Simulation summary

We ran HSE06 on Al2Ge3O9 [Cm] and found that its calculated bandgap energy is 4.33 eV.

We ran r²SCAN on RuSi [P-6m2] (no spin) and found that its mean atomic volume is 14.1 Å3/atom.

We ran r²SCAN on Cu3PdZn4 [I4/mmm, No. 139] and found that its mean atomic volume is 12.9 Å3/atom.

We ran r²SCAN+D4 on I8Li7 [Cm, No. 8] (remark: without LO-TO splitting) and found that its highest optical phonon frequency at Γ is 406 cm^-1.

When NaTaO3 [R3c] is calculated with r²SCAN+rVV10, the net spin moment is 0.00 μB per atom.

When CaCeLa2N4 [C2/m, No. 12] is calculated with r²SCAN, the D_calc is 6.21 g/cm3, the formation energy ΔE_cp relative to the most competing phases is 30 meV atom⁻¹ and the atomisation energy per atom is 5.63 eV/atom.

We ran r²SCAN on Cs4F2O [Cmmm, No. 65] and found that its high-frequency relative permittivity is 3.13.

We ran r²SCAN on La3Ag3Bi4 [I-43d] and found that its shear modulus of elasticity is 33 GPa and its Young's modulus of elasticity is 84 GPa.

When VN (vanadium nitride) [P63/mmc, No. 194] is calculated with r²SCAN, the net spin moment is 0.00 μB per atom.

We ran r²SCAN on a (01-12)-oriented GaMg6Si2 surface [P-3m1, No. 164] and found that its specific surface energy is 0.81 J/m2.

When AlGeO6PbSr [F-43m, No. 216] is calculated with r²SCAN+rVV10 (remark: the magnetic order is undecided), the largest atomic magnetic moment is 0.07 Bohr magnetons, the μ_0M_s is 0.05 T and the magnitude of the spin polarization at the Fermi level is 33 %.

We ran r²SCANh on trirutile zinc tantalate and found that its calculated E_g^dir is 4.31 eV, its calculated E_g (with SOC) is 4.31 eV, its D_calc is 8.47 g/cm3 and its formation energy ΔE_cp relative to the most competing phases is 7 meV atom⁻¹. In experiments on ZnTa2O6 (Pbcn), the band gap is 4.36 eV.

When BaTeO3 (barium tellurite) [R3m, No. 160] is calculated with r²SCAN, the D_calc is 5.61 g/cm3, the formation energy ΔE_cp relative to the most competing phases is 108 meV atom⁻¹ and the atomisation energy per atom is 4.56 eV/atom.

We ran r²SCAN+U on CuGaO2 [Pna21] and found that its D_calc is 5.79 g/cm3 and its formation energy ΔE_cp relative to the most competing phases is 128 meV atom⁻¹. As measured, CuGaO2 (R-3m) has a density of 6.034 g/cm³ (X-ray).

We ran r²SCAN on La3Se4 [I-43d] and found that its shear modulus of elasticity is 23 GPa and its Young's modulus of elasticity is 62 GPa.

We ran r²SCAN on 2H-AlAuO2 and found that its shear modulus of elasticity is 78 GPa and its Young's modulus of elasticity is 205 GPa.